DFT results

Task: estimate the PBEsol + Boltzmann transport with a constant mean free path result for α-TiAu (r2SCAN structure) (remark: the same calculation in r2SCAN missed its lab check; so anisotropic that a polycrystal's value can lie far from the mean).
Answer: apparent carrier concentration from the magnitude of the mean Hall coefficient at 295 K 10.3 ×10²² cm⁻³ and Hall mobility at 295 K normalized to a 1 nm mean free path 0.434 cm² V⁻¹ s⁻¹

Q: What does PBE0-D3(BJ) give for the gas-phase reaction Hf2I8 → 2 HfI4 (remark: not checked against measurements)?
A: The dissociation enthalpy ΔH<sub>diss</sub> at 298 K is 34.1 kJ/mol and the molar reaction entropy at 298 K, 1 bar is 166 J/(mol K).